Computed values

* AsPd2Te(1 0 0) in P21/c, 8.1 Å thick layer: r²SCAN+D3(BJ) DOS within ~0.2 eV of EF 0.400 states/eV per atom
* S3Ti in P21/m, Au on the Ti site, 1 of 8 replaced: LDA+U (remark: doubtful: the moment doesn't fit the electron count, so bands are partly filled on this k-mesh) total spin moment ms of the cell 0.556 Bohr magnetons, maximum local spin moment 0.080 Bohr magnetons
* TeSe2, P substituting for Se in a sheet, 1 in 24: LDA vacuum work function 5.18 eV
* V2MoTe6 in C2/m: optB88-vdW DOS within ~0.2 eV of EF 0.416 states/eV per atom
* Mo3Se6Te2V in Pm: LDA volume 20.4 A^3/atom
* SrLaPd2As2 in P-3m1: BLYP (remark: doubtful) DOS within ~0.4 eV of EF 0.341 states/eV per atom
* Co2Pd2Ni3 in R3m, (11-20) surface, 3.9 Å film: r²SCAN DOS within ~0.2 eV of EF 0.779 states/eV per atom, maximum local spin moment 2.205 Bohr magnetons
* IrPt4Pd3 in I4/mmm, (100) surface, 9.7 Å film: BEEF-vdW (remark: doubtful) DOS within ~0.2 eV of EF 1.726 states/eV per atom
* AsTi(0 0 1) in P213, 12.5 Å thick layer: HSE (remark: doubtful: it includes the strain energy of another functional's geometry) specific surface energy 1.21 J m⁻²
* GePd2 in I4/mmm, neutral Pd-on-Ge antisite defect, calculated in a cell of 24 atoms: HSEsol DOS within ~0.4 eV of EF 0.273 states/eV per atom
* SrPt2Si in P6222, (11-20) surface, 10.3 Å film: HSE12s vacuum work function 3.68 eV
* IrTe6V2 in C2/m: MACE-MPA-0 (machine-learned potential) volume 25.4 A^3/atom